Relaxed structures from a DFT study of interstitial F near the interface of SiO2 on Si(001) (model 2)

They can include metastable forms and reference structures, such as a clean host or a free molecule. Learned potentials proposed many of the starting structures, and made any amorphous part.

A periodic cell (FH6O84Si167, charge +1), relaxed in r2SCAN:
258
Lattice="12.1738 0 0 0 12.1738 0 0.0833 -0.0539 29.9199" pbc="T T T"
H 12.114 8.178 0.053
Si 9.057 6.964 0.222
Si 7.022 10.755 0.547
Si 4.086 5.252 0.659
O 7.839 7.948 0.67
Si 0.926 0.415 0.81
O 8.586 5.59 0.938
H 3.521 1.236 1.111
Si 10.045 3.015 1.085
O 3.836 6.801 1.053
Si 11.154 7.765 1.093
O 2.034 11.43 1.143
Si 4.905 1.766 1.211
Si 0.005 4.107 1.218
Si 10.9 11.653 1.254
Si 7.302 8.854 1.945
O 2.97 9.107 1.886
Si 6.137 0.064 2.212
Si 8.717 4.596 2.23
Si 1.118 2.343 2.29
Si 4.722 3.765 2.361
Si 3.522 7.655 2.408
Si 9.906 1.158 2.477
Si 12.038 6.075 2.464
Si 10.982 9.666 2.462
Si 2.501 10.572 2.453
Si 6.72 4.28 3.53
Si 5.57 8.007 3.5
Si 7.916 0.672 3.634
Si 9.02 9.199 3.619
Si 4.34 11.507 3.61
Si 2.941 3.014 3.67
Si 1.779 6.684 3.701
Si 10.256 5.466 3.819
Si 0.621 10.234 3.825
Si 11.631 1.823 3.868
Si 6.11 6.134 4.89
Si 3.66 1.175 4.967
Si 7.29 2.488 4.987
Si 2.375 4.846 5.044
Si 9.62 7.359 5.04
Si 4.921 9.722 5.008
Si 8.475 11.004 5.014
Si 0.031 12.119 5.123
Si 10.954 3.665 5.154
Si 1.202 8.44 5.161
Si 5.467 1.84 6.344
Si 4.272 5.489 6.301
Si 1.876 0.579 6.409
Si 9.092 3.048 6.422
Si 7.835 6.714 6.398
Si 11.482 7.899 6.426
Si 3.083 9.106 6.391
Si 6.685 10.37 6.397
Si 10.318 11.555 6.397
Si 0.6 4.284 6.48
Si 6.074 0.021 7.731
Si 4.862 3.671 7.71
Si 3.654 7.284 7.732
Si 9.72 1.208 7.755
Si 1.233 2.413 7.764
Si 8.478 4.888 7.763
Si 12.122 6.103 7.811
Si 7.254 8.54 7.759
Si 10.918 9.742 7.771
Si 2.465 10.934 7.759
Si 7.9 0.598 9.1
Si 11.566 1.796 9.11
Si 3.048 3.053 9.11
Si 6.663 4.264 9.123
Si 10.298 5.478 9.149
Si 1.811 6.731 9.114
Si 5.431 7.933 9.118
Si 9.085 9.133 9.11
Si 0.604 10.35 9.097
Si 4.268 11.584 9.112
Si 2.421 4.891 10.45
Si 3.651 1.218 10.483
Si 7.27 2.401 10.459
Si 10.924 3.616 10.458
Si 6.055 6.119 10.464
Si 9.699 7.336 10.481
Si 1.205 8.558 10.493
Si 4.838 9.768 10.483
Si 8.502 10.957 10.474
Si 12.182 12.149 10.494
Si 9.1 2.971 11.806
Si 0.583 4.266 11.781
Si 4.239 5.499 11.825
Si 7.865 6.762 11.823
Si 11.522 7.972 11.836
Si 6.664 10.392 11.821
Si 10.347 11.513 11.841
Si 1.843 0.582 11.864
Si 5.466 1.804 11.86
Si 3.013 9.204 11.869
Si 8.43 4.848 13.045
Si 1.234 2.456 13.131
Si 12.101 6.102 13.103
Si 9.705 1.131 13.188
Si 4.879 3.664 13.171
Si 3.646 7.354 13.155
Si 7.306 8.629 13.198
Si 10.962 9.749 13.314
Si 2.417 10.971 13.349
Si 6.016 12.141 13.257
Si 11.59 1.791 14.433
Si 10.207 5.484 14.376
Si 1.75 6.756 14.405
Si 3.067 3.029 14.505
Si 6.712 4.275 14.524
Si 5.483 7.989 14.51
Si 7.87 0.519 14.572
Si 9.089 9.228 14.673
Si 0.575 10.399 14.765
Si 4.253 11.528 14.755
Si 10.834 3.63 15.643
Si 2.567 4.991 15.688
Si 7.408 2.436 15.815
Si 6.314 6.222 15.793
Si 9.316 7.156 15.78
Si 3.667 1.295 16.001
Si 1.159 8.418 15.996
Si 12.15 0.182 16.061
Si 4.84 9.6 16.126
Si 8.471 11.02 16.172
O 7.832 6.684 16.413
Si 0.552 4.385 16.7
Si 4.212 6.063 17.04
Si 11.358 7.464 17.019
Si 5.601 2.007 17.189
Si 9.334 2.621 17.173
Si 10.09 0.309 17.274
Si 3.213 8.248 17.337
Si 1.862 0.752 17.436
F 12.098 5.886 17.36
Si 6.715 10.017 17.559
O 5.471 3.433 17.972
O 0.576 3.592 18.095
H 2.255 11.668 18.121
O 5.982 0.921 18.328
O 9.129 3.416 18.612
O 11.225 7.712 18.601
Si 4.364 4.396 18.655
Si 1.669 2.656 18.861
O 3.061 3.47 18.904
O 3.017 8.503 18.948
O 10.32 10.081 18.963
Si 5.988 11.656 19.055
Si 7.21 8.463 19.387
Si 10.592 11.623 19.385
O 6.288 7.106 19.451
O 8.787 8.046 19.555
Si 10.302 8.601 19.584
O 4.503 11.397 19.662
O 12.138 11.828 19.87
O 4.919 4.914 20.076
Si 9.098 3.143 20.218
O 7.043 11.71 20.284
O 1.092 2.634 20.357
O 8.13 1.888 20.499
Si 5.458 6.331 20.636
Si 2.997 8.289 20.564
H 6.83 9.231 20.594
O 10.609 2.75 20.653
O 9.653 11.94 20.669
O 2.344 0.005 20.954
Si 8.194 0.37 21.045
O 4.159 7.237 21.018
O 1.509 7.84 21.014
O 11.05 8.605 20.995
Si 3.681 11.252 21.049
O 8.498 4.39 21.068
O 3.296 9.703 21.262
Si 0.758 12.04 21.286
Si 12.032 2.586 21.4
O 6.462 5.932 21.847
O 11.759 6.274 21.798
Si 0.071 7.818 21.77
O 0.071 1.12 22.06
O 0.629 10.755 22.222
Si 7.463 4.722 22.297
O 4.627 11.684 22.272
H 8.004 0.288 22.493
O 12.14 3.732 22.504
O 6.655 3.365 22.695
Si 11.996 5.246 23.018
O 0.106 8.504 23.247
O 8.272 5.186 23.622
Si 12.221 10.099 23.572
O 1.184 5.731 23.712
Si 4.631 0.01 23.807
O 5.005 1.574 23.758
O 10.723 10.68 23.786
Si 6.174 2.631 24.067
O 10.822 5.394 24.097
O 3.156 11.915 24.419
O 9.629 3.172 24.735
Si 9.455 4.787 24.664
O 5.725 11.416 24.695
O 7.4 1.847 24.791
O 0.989 10.46 24.841
O 8.221 10.653 24.783
O 5.61 6.372 24.925
O 5.57 3.761 25.039
O 3.271 5.167 24.996
O 6.345 8.887 24.968
Si 9.752 11.079 25.023
O 9.726 0.526 25.204
Si 1.692 5.374 25.192
Si 8.897 1.904 25.425
Si 6.752 10.393 25.383
Si 4.786 5.09 25.471
Si 2.398 10.963 25.481
O 0.997 3.96 25.617
Si 6.054 7.598 25.881
O 3.33 9.698 25.871
O 9.207 5.425 26.126
O 1.326 6.605 26.186
O 10.321 10.168 26.227
O 2.917 2.429 26.594
O 7.376 7.219 26.727
O 0.452 1.537 26.811
Si 1.38 2.89 26.781
O 4.861 7.898 26.929
O 2.143 11.732 26.875
O 8.797 2.213 27.005
O 6.707 10.523 27.014
O 4.77 5.154 27.086
H 3.629 2.654 27.204
Si 8.276 6.013 27.307
Si 3.738 8.991 27.28
O 12.024 8.485 27.481
Si 1.104 7.42 27.574
Si 11.135 9.856 27.576
Si 0.903 0.215 27.668
O 7.32 4.797 27.809
O 2.429 8.295 27.924
O 12.011 11.192 27.864
O 5.423 2.915 28.078
O 1.117 3.674 28.154
Si 5.774 4.505 28.156
O 5.5 0.287 28.261
O 4.422 10.048 28.313
Si 5.835 10.862 28.368
O 9.284 0.141 28.487
Si 8.88 1.711 28.523
O 9.152 6.607 28.537
O 0.915 6.271 28.718
O 10.007 9.773 28.765
Si 5.861 1.669 29.033
O 1.275 0.738 29.16
O 7.457 1.814 29.276
Si 1.294 4.782 29.293
O 9.874 2.641 29.395
O 5.469 5.134 29.603
Si 9.39 11.085 29.578
O 2.866 4.713 29.744

A periodic cell (FH6O84Si167, charge +1), relaxed in r2SCAN:
258
Lattice="12.1738 0 0 0 12.1738 0 0.0833 -0.0539 29.9199" pbc="T T T"
H 12.118 8.177 0.053
Si 9.055 6.955 0.215
Si 7.015 10.753 0.54
Si 4.097 5.26 0.676
O 7.845 7.944 0.674
Si 0.932 0.41 0.812
O 8.589 5.586 0.943
H 3.525 1.236 1.138
Si 10.045 3.012 1.087
O 3.873 6.813 1.069
Si 11.156 7.76 1.088
Si 4.911 1.767 1.224
Si 0.008 4.101 1.215
O 2.042 11.429 1.154
Si 10.902 11.648 1.253
Si 7.309 8.855 1.946
O 2.981 9.11 1.899
Si 6.145 0.06 2.217
Si 8.724 4.595 2.239
Si 1.125 2.341 2.291
Si 4.73 3.766 2.374
Si 3.538 7.66 2.423
Si 9.915 1.154 2.481
Si 12.046 6.074 2.461
Si 10.989 9.662 2.463
Si 2.509 10.574 2.465
Si 6.729 4.28 3.542
Si 5.584 8.012 3.516
Si 7.926 0.669 3.64
Si 9.028 9.201 3.625
Si 4.351 11.507 3.621
Si 2.947 3.011 3.678
Si 1.787 6.684 3.704
Si 10.268 5.468 3.823
Si 0.627 10.233 3.832
Si 11.641 1.821 3.872
Si 6.125 6.137 4.901
Si 3.67 1.173 4.979
Si 7.301 2.485 4.996
Si 2.385 4.846 5.048
Si 9.635 7.363 5.047
Si 4.935 9.726 5.024
Si 8.488 11.005 5.026
Si 0.04 12.118 5.133
Si 10.968 3.665 5.156
Si 1.217 8.44 5.17
Si 4.284 5.49 6.305
Si 1.887 0.574 6.422
Si 5.477 1.838 6.356
Si 9.107 3.049 6.425
Si 7.853 6.718 6.409
Si 11.496 7.903 6.436
Si 3.096 9.107 6.407
Si 6.699 10.374 6.414
Si 10.33 11.555 6.415
Si 0.612 4.284 6.484
Si 4.878 3.674 7.714
Si 3.672 7.281 7.742
Si 6.083 0.022 7.754
Si 9.73 1.215 7.768
Si 1.246 2.414 7.769
Si 8.499 4.888 7.766
Si 12.138 6.103 7.817
Si 7.279 8.546 7.775
Si 10.939 9.743 7.791
Si 2.477 10.932 7.783
Si 7.91 0.606 9.117
Si 11.582 1.8 9.118
Si 3.064 3.058 9.111
Si 6.683 4.266 9.122
Si 1.827 6.731 9.121
Si 5.455 7.927 9.126
Si 9.109 9.139 9.133
Si 0.623 10.349 9.133
Si 4.276 11.585 9.143
Si 10.317 5.478 9.156
Si 12.195 -0.011 10.515
Si 3.654 1.236 10.504
Si 7.279 2.418 10.475
Si 10.943 3.618 10.467
Si 2.435 4.891 10.453
Si 6.096 6.116 10.47
Si 9.727 7.332 10.494
Si 1.221 8.539 10.523
Si 4.86 9.751 10.5
Si 8.529 10.973 10.491
Si 9.117 2.975 11.814
Si 0.603 4.271 11.793
Si 4.265 5.503 11.807
Si 7.905 6.748 11.845
Si 6.69 10.384 11.823
Si 1.848 0.612 11.892
Si 5.472 1.814 11.881
Si 11.54 7.948 11.872
Si 3.029 9.201 11.895
Si 10.368 11.535 11.873
Si 8.501 4.843 13.078
Si 12.112 6.068 13.149
Si 9.721 1.163 13.221
Si 1.218 2.485 13.178
Si 4.902 3.713 13.194
Si 3.719 7.331 13.175
Si 7.377 8.631 13.199
Si 6.024 12.134 13.243
Si 10.992 9.753 13.318
Si 2.433 10.988 13.347
Si 1.752 6.807 14.416
Si 11.573 1.852 14.515
Si 3.063 3.033 14.547
Si 6.754 4.294 14.532
Si 10.254 5.425 14.476
Si 5.558 8.01 14.508
Si 7.867 0.492 14.562
Si 9.153 9.193 14.691
Si 4.268 11.535 14.744
Si 0.601 10.423 14.751
Si 2.934 5.163 15.466
Si 7.292 2.387 15.782
Si 6.471 6.269 15.795
Si 9.482 7.158 15.844
Si 10.739 3.575 15.85
Si 12.111 0.172 16.037
Si 3.633 1.272 16.012
Si 1.224 8.487 15.986
Si 4.891 9.625 16.109
Si 8.477 10.98 16.147
O 7.959 6.705 16.446
Si 4.367 6.17 16.991
Si 11.62 7.293 17.047
O 0.327 5.888 17.094
Si 5.535 1.972 17.204
Si 9.137 2.48 17.191
Si 10.053 0.251 17.252
Si 3.265 8.303 17.295
Si 1.749 0.915 17.367
Si 6.754 9.989 17.549
Si 12.028 4.397 17.579
O 5.344 3.374 18.009
O 6.032 0.894 18.308
H 2.142 11.973 18.262
Si 1.449 2.983 18.562
Si 4.305 4.468 18.577
O 11.408 7.658 18.611
O 8.801 3.143 18.662
O 2.872 3.747 18.741
F 11.038 4.715 18.812
O 3.034 8.524 18.905
O 10.33 10.015 18.872
Si 5.995 11.623 19.032
Si 7.315 8.403 19.341
Si 10.571 11.549 19.345
O 6.31 7.109 19.442
O 8.881 7.917 19.391
Si 10.38 8.529 19.489
O 4.491 11.397 19.604
O 12.11 11.776 19.839
O 0.835 2.815 20.049
O 4.836 4.976 20.009
Si 8.916 3.026 20.279
O 7.01 11.627 20.287
Si 2.986 8.327 20.524
Si 5.429 6.359 20.608
H 7.065 9.177 20.575
O 9.619 11.86 20.619
O 10.447 2.684 20.662
O 8.02 1.786 20.78
O 2.336 0.039 20.868
O 11.042 8.643 20.946
O 8.353 4.339 21.047
O 4.157 7.295 20.991
O 1.502 7.871 20.973
Si 3.665 11.285 20.993
Si 8.165 0.216 21.112
O 3.266 9.743 21.224
Si 0.757 12.079 21.218
Si 11.941 2.657 21.251
Si 0.063 7.866 21.729
O 6.387 5.934 21.842
O 11.739 6.332 21.783
O 0.132 1.226 21.91
O 0.632 10.863 22.244
O 4.598 11.729 22.224
Si 7.375 4.718 22.302
O 12.094 3.787 22.366
H 8.017 12.128 22.542
O 6.542 3.396 22.74
Si 11.961 5.268 22.967
O 0.112 8.564 23.198
O 8.227 5.187 23.6
Si 12.21 10.149 23.554
O 1.147 5.708 23.695
Si 4.604 -0.002 23.778
O 4.954 1.567 23.789
O 10.703 10.704 23.777
O 10.783 5.381 24.049
Si 6.111 2.631 24.104
O 3.135 11.881 24.392
Si 9.418 4.788 24.634
O 5.711 11.387 24.636
O 9.584 3.174 24.719
O 7.357 1.849 24.8
O 8.206 10.63 24.79
O 5.586 6.348 24.948
O 0.958 10.469 24.852
O 3.23 5.176 25.01
O 6.32 8.869 24.96
Si 9.731 11.083 25.018
O 5.511 3.736 25.107
O 9.684 0.529 25.199
Si 1.645 5.37 25.182
Si 8.859 1.909 25.421
Si 6.725 10.379 25.363
Si 4.738 5.084 25.502
Si 2.378 10.956 25.475
O 0.953 3.959 25.624
Si 6.033 7.588 25.884
O 3.304 9.689 25.872
O 9.181 5.432 26.099
O 1.276 6.608 26.167
O 10.316 10.183 26.223
O 2.906 2.429 26.531
O 7.36 7.225 26.732
O 0.439 1.538 26.826
Si 1.374 2.886 26.77
O 4.844 7.897 26.934
O 2.14 11.739 26.865
O 8.784 2.22 27.004
O 6.66 10.53 26.993
O 4.72 5.16 27.119
H 3.619 2.61 27.154
Si 8.258 6.009 27.293
Si 3.715 8.984 27.281
O 12.002 8.482 27.482
Si 1.078 7.412 27.564
Si 11.125 9.86 27.572
Si 0.901 0.211 27.67
O 7.292 4.795 27.785
O 2.408 8.28 27.919
O 12.012 11.186 27.87
O 5.402 2.911 28.085
O 1.172 3.66 28.16
Si 5.752 4.502 28.159
O 5.473 0.286 28.271
O 4.395 10.044 28.316
Si 5.808 10.86 28.36
O 9.283 0.147 28.489
Si 8.87 1.715 28.52
O 9.135 6.588 28.532
O 0.897 6.257 28.704
O 9.995 9.777 28.76
Si 5.847 1.667 29.037
O 1.284 0.728 29.162
O 7.444 1.808 29.27
Si 1.301 4.78 29.293
O 9.858 2.646 29.399
O 5.475 5.123 29.617
Si 9.385 11.089 29.576
O 2.862 4.741 29.776

A periodic cell (FH6O84Si167, net moment 1 μB), relaxed in r2SCAN:
258
Lattice="12.1738 0 0 0 12.1738 0 0.0833 -0.0539 29.9199" pbc="T T T"
H 12.108 8.173 0.052
Si 9.061 6.949 0.214
Si 7.031 10.749 0.541
Si 4.097 5.239 0.665
O 7.843 7.936 0.656
Si 0.927 0.413 0.824
O 8.586 5.573 0.924
O 3.839 6.79 1.05
H 3.517 1.231 1.098
Si 10.057 3.011 1.09
Si 11.154 7.753 1.093
O 2.035 11.421 1.135
Si 4.903 1.757 1.212
Si 0.018 4.097 1.219
Si 10.905 11.646 1.259
Si 7.307 8.841 1.937
O 2.971 9.095 1.873
Si 6.137 0.051 2.209
Si 8.723 4.588 2.229
Si 1.124 2.335 2.301
Si 4.726 3.753 2.367
Si 3.526 7.646 2.406
Si 2.501 10.559 2.446
Si 9.908 1.151 2.476
Si 12.044 6.065 2.463
Si 10.981 9.655 2.461
Si 6.727 4.268 3.529
Si 5.575 7.995 3.495
Si 7.917 0.66 3.63
Si 9.019 9.185 3.616
Si 4.34 11.492 3.607
Si 2.948 3 3.679
Si 1.785 6.672 3.702
Si 10.259 5.457 3.816
Si 0.625 10.219 3.821
Si 11.632 1.812 3.872
Si 6.114 6.121 4.887
Si 3.665 1.157 4.968
Si 7.293 2.474 4.984
Si 2.38 4.833 5.047
Si 9.626 7.346 5.039
Si 4.923 9.706 5.005
Si 8.477 10.99 5.01
Si 0.034 12.103 5.121
Si 10.953 3.654 5.155
Si 1.205 8.425 5.163
Si 5.473 1.823 6.344
Si 4.278 5.473 6.303
Si 1.879 0.558 6.408
Si 9.094 3.028 6.422
Si 7.842 6.698 6.397
Si 11.485 7.881 6.43
Si 3.087 9.087 6.393
Si 6.687 10.353 6.394
Si 10.321 11.535 6.396
Si 0.602 4.264 6.48
Si 6.078 0.003 7.73
Si 4.864 3.65 7.713
Si 3.663 7.264 7.737
Si 9.724 1.187 7.756
Si 1.234 2.39 7.763
Si 8.484 4.868 7.76
Si 12.128 6.083 7.811
Si 7.264 8.526 7.761
Si 10.92 9.725 7.773
Si 2.462 10.911 7.76
Si 7.905 0.569 9.098
Si 11.57 1.77 9.113
Si 3.049 3.026 9.111
Si 6.671 4.238 9.12
Si 10.304 5.452 9.147
Si 1.818 6.71 9.114
Si 5.446 7.911 9.121
Si 9.094 9.115 9.118
Si 0.6 10.331 9.102
Si 4.268 11.562 9.105
Si 7.271 2.37 10.448
Si 2.424 4.867 10.445
Si 3.643 1.185 10.484
Si 10.931 3.591 10.46
Si 6.077 6.09 10.463
Si 9.71 7.311 10.479
Si 1.204 8.533 10.492
Si 4.845 9.751 10.475
Si 8.515 10.941 10.488
Si 12.179 12.129 10.507
Si 5.469 1.759 11.844
Si 9.102 2.932 11.796
Si 0.59 4.241 11.787
Si 4.252 5.47 11.805
Si 7.896 6.718 11.838
Si 11.525 7.938 11.842
Si 6.669 10.367 11.82
Si 1.837 0.555 11.879
Si 3.015 9.186 11.85
Si 10.353 11.504 11.871
Si 1.234 2.435 13.142
Si 4.879 3.622 13.139
Si 8.467 4.795 13.059
Si 12.102 6.07 13.115
Si 3.644 7.332 13.113
Si 9.709 1.132 13.226
Si 7.31 8.588 13.189
Si 10.963 9.715 13.31
Si 6.023 12.114 13.262
Si 2.424 10.931 13.356
Si 10.257 5.369 14.422
Si 1.784 6.706 14.382
Si 11.592 1.815 14.477
Si 3.085 3 14.491
Si 6.703 4.226 14.489
Si 5.463 7.954 14.476
Si 7.86 0.513 14.601
Si 9.087 9.227 14.667
Si 0.57 10.364 14.771
Si 4.269 11.48 14.761
Si 9.14 7.071 15.561
Si 2.553 4.946 15.672
Si 6.22 6.149 15.736
Si 7.396 2.443 15.842
Si 10.971 3.621 15.836
Si 12.147 0.16 16.042
Si 3.68 1.259 15.975
Si 1.281 8.389 15.956
Si 4.905 9.557 16.128
Si 8.482 11.008 16.187
O 7.752 6.633 16.326
Si 0.68 4.421 16.973
Si 4.199 5.993 17.04
F 10.243 7.146 16.967
Si 5.585 1.966 17.202
Si 9.335 2.608 17.199
Si 10.101 0.296 17.272
Si 3.288 8.216 17.311
Si 1.824 0.853 17.368
Si 11.959 7.333 17.407
Si 6.789 9.929 17.571
O 0.182 5.824 17.747
O 5.338 3.297 18.112
O 6.082 0.82 18.237
H 2.191 11.87 18.224
Si 1.508 2.928 18.535
O 9.104 3.368 18.66
Si 4.293 4.372 18.718
O 11.593 8.088 18.757
O 2.983 8.509 18.906
Si 6.044 11.591 19.028
O 2.92 3.573 19.072
O 10.041 10.145 19.129
O 8.971 7.845 19.446
Si 7.4 8.377 19.378
Si 10.529 11.667 19.416
O 6.36 7.115 19.521
Si 10.362 8.663 19.64
O 4.543 11.4 19.62
O 0.497 2.89 19.803
O 12.094 11.722 19.884
O 4.915 4.95 20.093
Si 8.908 3.187 20.262
O 7.072 11.672 20.282
O 7.911 1.948 20.532
Si 2.973 8.337 20.523
H 7.202 9.189 20.599
O 9.654 0.007 20.683
Si 5.438 6.372 20.654
O 2.355 0.053 20.827
O 10.33 2.849 20.947
O 8.268 4.484 20.996
O 4.135 7.291 20.979
O 1.488 7.917 21.012
Si 3.682 11.295 20.982
Si 8.132 0.435 21.055
O 11.013 8.739 21.104
Si 11.912 2.741 21.213
O 3.278 9.755 21.211
Si 0.782 12.117 21.212
O 0.191 1.316 21.825
O 11.725 6.409 21.833
Si 0.072 7.936 21.805
O 6.345 5.999 21.949
O 4.585 11.737 22.236
O 0.128 3.874 22.275
Si 7.365 4.785 22.325
O 0.689 10.967 22.318
H 7.946 0.315 22.502
O 6.601 3.417 22.758
Si 12.024 5.298 22.958
O 0.186 8.636 23.268
O 8.272 5.223 23.596
Si 0.08 10.224 23.604
O 1.176 5.79 23.716
Si 4.62 0.021 23.781
O 4.979 1.588 23.765
O 10.735 10.753 23.794
O 10.836 5.301 24.033
Si 6.134 2.646 24.108
O 3.164 11.928 24.433
Si 9.447 4.784 24.63
O 5.734 11.406 24.628
O 9.573 3.17 24.728
O 7.353 1.847 24.826
O 8.225 10.64 24.768
O 6.337 8.883 24.947
O 0.976 10.547 24.916
O 3.258 5.209 25.006
O 5.621 6.357 24.955
Si 9.744 11.095 25.031
O 5.523 3.75 25.102
O 9.686 0.536 25.237
Si 1.675 5.399 25.19
Si 8.854 1.913 25.446
Si 6.746 10.392 25.351
Si 4.761 5.1 25.507
Si 2.414 11.003 25.52
O 0.99 3.973 25.593
Si 6.063 7.605 25.881
O 3.328 9.72 25.888
O 9.219 5.448 26.089
O 1.304 6.614 26.2
O 10.324 10.173 26.223
O 2.93 2.483 26.561
O 7.398 7.247 26.718
O 0.47 1.552 26.806
Si 1.386 2.913 26.764
O 4.871 7.914 26.928
O 2.191 11.776 26.918
O 8.779 2.235 27.023
O 6.689 10.535 26.98
O 4.739 5.17 27.122
H 3.629 2.644 27.204
Si 8.287 6.024 27.283
Si 3.746 9.002 27.289
O 12.035 8.5 27.49
Si 1.108 7.429 27.59
Si 11.145 9.872 27.572
Si 0.917 0.237 27.68
O 7.31 4.817 27.767
O 12.028 11.207 27.843
O 2.441 8.297 27.929
O 5.437 2.92 28.079
O 1.122 3.699 28.134
Si 5.775 4.512 28.16
O 5.519 0.297 28.252
O 4.433 10.057 28.32
Si 5.849 10.87 28.359
O 9.284 0.149 28.487
Si 8.881 1.719 28.536
O 9.161 6.593 28.525
O 0.93 6.281 28.735
O 10.018 9.788 28.757
Si 5.868 1.675 29.04
O 1.261 0.762 29.175
O 7.462 1.824 29.296
Si 1.308 4.783 29.297
O 9.886 2.646 29.396
O 5.491 5.126 29.618
Si 9.397 11.092 29.581
O 2.883 4.702 29.735
